Simulation summary

[DFT (r2SCAN)] niobium impurity at the CSL Σ7 (21-30)[0001] symmetric tilt boundary in close-packed hexagonal ruthenium, 0.61 nm² per solute atom (remark: not checked against measurements; the host has moments that may be an artifact): free-surface segregation energy from a substitutional site in bulk Ru (negative if bound) (solute left where the cleavage finds it) = -0.60 eV
[ωB97X-D3(BJ)] gaseous NHBr⁺, triplet, cation of: bromohydridonitrogen (remark: a ground state's spin is unsure): Hirshfeld charge on the N atom = 0.08 e, Hirshfeld charge on the H atom = 0.26 e, Hirshfeld charge on the Br atom = 0.66 e, Hirshfeld spin population on the N atom = 1.20, Hirshfeld spin population on the H atom = 0.07, Hirshfeld spin population on the Br atom = 0.73
[DFT (r2SCAN)] quartz (SiO2) (space group No. 154), phosphorus–vacancy defect pair (P_{Si}–V_{O}), charge -1, C1 symmetry, local vibrational mode: the highest of 2, mostly of atoms other than the defect's P, in a phonon gap: share of the mode's kinetic energy (on an O 1.66 Å from the defect's P) = 0.25, share of the mode's kinetic energy (on a nearby O, the higher in share of 2 such) = 0.17, share of the mode's kinetic energy (on an O 1.67 Å from the defect's P) = 0.15, share of the mode's kinetic energy (on a nearby Si, the highest in share of 3 such) = 0.11, share of the mode's kinetic energy (on a nearby Si, the 2nd highest in share of 3 such) = 0.08, share of the mode's kinetic energy (on a nearby Si, the 3rd highest in share of 3 such) = 0.06
[r2SCAN + T-matrix and Boltzmann transport] monoclinic HfO2 (space group No. 14), scandium at the hafnium position, q = -1, without phonon-carrier scattering, orientational average (remark: this method missed its lab check on dopants that give free carriers; the defect's scattering is probably a little low; the host's anharmonic force constants fit less well than usual): lattice thermal conductivity at 300 K (1e17 defects/cm³) = 13.0 W/(m K), lattice thermal conductivity at 300 K (1e18 defects/cm³) = 13.0 W/(m K), lattice thermal conductivity at 300 K (1e19 defects/cm³) = 12.9 W/(m K), lattice thermal conductivity at 300 K (1e20 defects/cm³) = 12.2 W/(m K), lattice thermal conductivity at 300 K (1e21 defects/cm³) = 8.93 W/(m K)
[r2SCAN+rVV10] EtI adsorbed on Si(100)-(2×1), with one Cl on each dimer atom, molecularly adsorbed at 0.85 per nm² (remark: not checked against measurements): adsorption energy (negative if bound) = -0.29 eV
[DFT (r2SCAN)] gallium zinc oxide (amorphous, 1 Ga per 1 Zn), Ga atom (bonded to 4 O; 3.53 Å from the defect) at interstitial H (charge -1; as a hydroxyl; nearest metals Ga at 2.3 Å, Zn at 2.5 Å, Zn at 2.8 Å, Zn at 2.9 Å and Zn at 3.0 Å) (remark: such values missed their lab check; a learned potential made the glass; metals trap two of the electrons, and in HSE06 such forms are almost never as stable as charge +1; includes a lasting rearrangement of the glass): quadrupole coupling C_Q of ⁷¹Ga = -7.8 MHz, field-gradient asymmetry η = 0.71
[PBEsol (partly with r2SCAN force constants) + T-matrix and Boltzmann transport] 3C-SiC, indium at the silicon position, 1×10²⁰ cm⁻³ of defects in the -1 charge state, neglecting phonon-carrier scattering (remark: the same calculation in r2SCAN missed its lab check on dopants that give free carriers; may not be converged in the phonon mesh; from a small supercell, whose images affect the defect strongly): lattice thermal conductivity at 300 K (with only the defect's mass change) = 197 W/(m K)
[HSE06 on r2SCAN geometries] underdense amorphous InGaZnO4 of density 5.24 g/cm³, O atom (bonded to 2 Ga and 1 Zn; 3.05 Å from the defect) at interstitial H (charge -1; as H on metal; nearest metals Zn at 1.7 Å, Zn at 1.8 Å, Zn at 3.5 Å, Ga at 3.6 Å and In at 3.7 Å) (remark: such values missed their lab check; a learned potential made the glass; usually not the lowest form at this charge; includes a lasting rearrangement of the glass): quadrupole coupling C_Q of ¹⁷O = 3.92 MHz
[DFT (PBEsol)] V_Si at the Lu-terminated (010) surface of CrB-type LuSi, bulk-terminated, minimum-surface-energy termination (remark: the same calculation in r2SCAN missed its lab check on pure metals' adatoms; uses lower magnetic states in which it wasn't relaxed; this ideal face wouldn't be stable in equilibrium): migration barrier (along [001]) = 2.96 eV, activation energy of diffusion, formation plus migration (along [001], stoichiometric crystal at 300 °C) = 4.76 eV, migration barrier (across [001]) = 3.23 eV, activation energy of diffusion, formation plus migration (across [001], stoichiometric crystal at 300 °C) = 5.03 eV
[DFT (PBEsol)] a single W adatom on one layer of pseudomorphic Ag on Mo(110) (remark: not checked against measurements; the clean slab's structure differs between functionals; the added element's arrangement is assumed): hopping diffusion barrier in the easiest direction = 0.393 eV, barrier for exchange with a surface atom = 0.767 eV
[DFT (PBEsol)] one Cu atom adsorbed on two Ir monolayers grown pseudomorphically on Rh(111) (remark: not checked against measurements; the added element's arrangement is assumed): hopping diffusion barrier in the easiest direction = 0.153 eV
[scalar-relativistic MP2] free pair of neutral copper and hafnium atoms, lowest state found, referenced to the free atoms (remark: not checked against measurements; lacks spin-orbit coupling, which matters here; less sure, as one determinant describes the pair poorly): interaction energy (1 Å apart) = 139.7 eV, interaction energy (1.1 Å apart) = 84.75 eV, interaction energy (1.2 Å apart) = 51.26 eV, interaction energy (2 Å apart) = -0.080 eV
[PBE0-D3(BJ)//ωB97X-D3(BJ)] ionizing electron–Nb(OH) collision yielding OH⁺ + Nb + 2e in the gas phase (remark: not checked against measurements): thermochemical threshold energy at 0 K = 17.54 eV
[PBEsol (partly with r2SCAN force constants) + T-matrix and Boltzmann transport] cubic InAs (space group No. 216), vacant As lattice site, BTE-RTA, T = 300 K, q = +3, n_def = 1e20 cm⁻³, carrier-phonon scattering not included (remark: the same calculation in r2SCAN missed its lab check on dopants that give free carriers; the defect's scattering is probably a little low; the host's gap nearly or wholly closes in this functional; a lower structure may have been missed; this charge state may not be the stable one): phonon frequency (below which 50% of the heat is carried) = 0.70 THz, phonon mean free path (below which 50% of the heat is carried) = 260 nm
[hybrid DFT (HSE06)] B1 MgO, sodium–vacancy defect pair (Na_{Mg}–V_{Mg}), lowest-energy configuration for each charge state (remark: the supercell may bias an open shell's anisotropy; not checked against measurements): lowest principal value of the elastic dipole (positive if it expands the crystal) (charge +1, Fermi level at the valence band top) = 7.5 eV, middle principal value of the elastic dipole (positive if it expands the crystal) (charge +1, Fermi level at the valence band top) = 9.3 eV, highest principal value of the elastic dipole (positive if it expands the crystal) (charge +1, Fermi level at the valence band top) = 9.3 eV
[rev-vdW-DF2] AlN(10-10) with NH2 and H coadsorbed one per site on all first-layer Al and N atoms respectively, band of the N-H stretch of hydrogen-bonded NH2 bonded to Al (one mode per cell) at the reacting site after the step N-H* + HfCl4 → N-HfCl3* + HCl, cell area 0.9 nm² (remark: the product may have lower forms): mean length of the stretching bonds = 1.033 Å
[r2SCAN-D4//ωB97X-D3(BJ)] gas-phase ion-pair formation e⁻ + W(NtBu)2(NMe2)2 → W(NtBu)(NMe2)2⁺ + NtBu⁻ + e⁻ (remark: not checked against measurements): thermochemical threshold energy at 0 K = 10.57 eV
[ωB97X-D3(BJ)] gaseous GeCl(OH)⁺, doublet, cation of: chloro(hydroxo)germanium: zero-point energy = 0.399 eV
[r2SCAN + SOC + Boltzmann transport with a constant mean free path] HfP2 (space group Pnma), r2SCAN structure, axes b < a < c (remark: the same calculation in r2SCAN missed its lab check; the mean Hall coefficient's sign depends on the scattering that is assumed; so anisotropic that a polycrystal's value can lie far from the mean): ordinary weak-field Hall coefficient at 295 K (negative if electron-like) (field along a) = 35.4 ×10⁻¹⁰ m³/C, ordinary weak-field Hall coefficient at 295 K (negative if electron-like) (field along b) = -44.6 ×10⁻¹⁰ m³/C, ordinary weak-field Hall coefficient at 295 K (negative if electron-like) (field along c) = 2.02 ×10⁻¹⁰ m³/C, ordinary weak-field Hall coefficient at 295 K (negative if electron-like) (averaged over directions) = -2.38 ×10⁻¹⁰ m³/C
[PBEsol on rescaled r2SCAN geometries] TaAs (space group No. 109), freestanding [100]-oriented nanowire, 0.62 nm in diameter,, 6 atoms per unit cell, composition Ta3As3: density of states at the Fermi level = 0.726 states/(eV atom)
[harmonic transition-state theory on rev-vdW-DF2] the reaction SiH3N(CH3)2* → SiH2N(CH3)2* + H* on Si-terminated NbSi2(10-12) (remark: this method missed its lab check on barriers; it probably has a faster way to split): log10 of the forward rate constant in s⁻¹ (200 °C) = 13.0, log10 of the forward rate constant in s⁻¹ (300 °C) = 13.0, log10 of the forward rate constant in s⁻¹ (400 °C) = 13.1, log10 of the backward rate constant in s⁻¹ (300 °C, per site at unit coverages) = 8.7, log10 of the reaction probability per collision from the gas (300 °C) = 0.0
[rev-vdW-DF2] N out-diffusion at the Ni/Si-terminated NiSi(111) surface, axes b < a < c, the most weakly bound atom of an adsorbed layer of 5.2 N atoms/nm² (4 per cell), with the others left on the surface, from its most stable site 2.15 to 4.3 Å deep to that up to 2.15 Å deep (remark: not checked against measurements; the layer reconstructs the surface, and other reconstructions may be lower): overall barrier (without zero-point energy) = 0.84 eV, zero-point correction to the barrier = -0.02 eV, rate prefactor (300 °C) = 6.6e+12 s⁻¹
[ωB97M(2)//PBE0-D3(BJ)] gas-phase reaction Si(nPr)(OMe)3 → SiH(nPr)(OMe)2 + HCHO (remark: not checked against measurements): activation enthalpy at 298 K (one step) = 304.2 kJ/mol
[rev-vdW-DF2] AlHf2 (space group No. 140): volume = 20.1 Å³ per atom
[DFT (PBEsol)] substitutional W on the Al site at the Σ3 (112)[1-10] symmetric tilt grain boundary of CsCl-type RhAl, 0.87 nm² per solute atom (remark: not checked against measurements): Rice-Wang change in the work of separation per solute atom (negative if embrittling) (solute at its most stable site on either fracture surface) = -0.53 eV
[r2SCAN-D4/SMD//B3LYP-D4] hydrolytic cleavage by H3O⁺(aq) of the Si–O bond in Si(NH2)3-OSiH3 (a molecular model of SiO_xN_y), 3 added explicit waters, c(etchant) = 1 mol/L, along the associative path (remark: this method missed its lab check): Gibbs energy of the reactant complex relative to the separated reactants (25 °C) = -21.5 kJ/mol, Gibbs energy of the first transition state relative to the separated reactants (Si-O forms, 25 °C) = -0.3 kJ/mol, Gibbs energy of the first intermediate relative to the separated reactants (adduct, 25 °C) = -29.5 kJ/mol, Gibbs energy of the second transition state relative to the separated reactants (3 H transfers, 25 °C) = -15.1 kJ/mol, Gibbs energy of the second intermediate relative to the separated reactants (adduct, 25 °C) = -85.1 kJ/mol, Gibbs energy of the third transition state relative to the separated reactants (Si-O forms and 2 H transfers, 25 °C) = -28.8 kJ/mol
[ωB97M-V//ωB97X-D3(BJ)] breakup of the free C6F12O⁻ ion into separated (CF3)2CFCO and C2F5⁻ fragments, parent molecule: perfluoro(2-methyl-3-pentanone) (remark: not checked against measurements): dissociation energy at 0 K = 3.09 eV
[r2SCAN-D4//ωB97X-D3(BJ)] the gas-phase dissociation Hf(OMe)4(NCMe) → Hf(OMe)4 + MeCN, NCMe: acetonitrile (remark: not checked against measurements): bond dissociation energy at 0 K = 0.32 eV
[DD-RSH-CAM] monoclinic ZrO2 (space group No. 14), nitrogen at the oxygen position, substitutional on Wyckoff letter e (multiplicity 4), CN(Zr) = 3, CN(O) = 1, overall mean neighbour distance 2.21 Å (remark: a further charge may be stable; the carriers may be the host's own; a charge may not be stable; this method missed its lab check): highest stable charge = 5 e
[DD-RSH-CAM] beta-Si3N4 (space group No. 176), interstitial chromium (remark: a lower state may be missing; a further charge may be stable; this method missed its lab check): highest stable charge = 2 e
[CCSD(T)//ωB97X-D3(BJ)] gas-phase dissociative electron attachment e⁻ + CHF=CF → CHF + CF⁻, parent molecule: 1,2-difluorovinyl radical (remark: not checked against measurements): thermochemical threshold energy at 0 K = 3.93 eV
[r2SCAN+rVV10 with PBEsol's Born charges and ε∞] rutile TiO2 with 1 Mg for Ti and 2 Ta for Ti in 8 formula units, lowest arrangement found, stress-free, space group Imm2, the ideal rutile cell's axes a ≤ b, single domain at 0 K and fixed strain (remark: this method missed its lab check; functionals disagree on how polar it is; the cell is polar, so this may be a frozen ferroelectric's response; undoped rutile TiO2 comes out much too soft): permittivity between fields of ±1 MV/cm (along c) = 136, polarization induced by 1 MV/cm (along c) = 11.92 μC/cm², energy density stored at 1 MV/cm (along c) = 5.67 J/cm³